| compound | space group | theory | result |
|---|---|---|---|
| CuZr₄S₈ | #216 | DFT-PBE | V/N 21.9 Å3/atom |
| Ca₄Fe₂Al₂O₁₁ | #87 | DFT-r2SCAN | largest atom-resolved magnetic moment 2.89 μB; magnetization 0.00 T; energy of the lowest non-ferromagnetic order relative to the ferromagnetic state -43 meV per magnetic atom |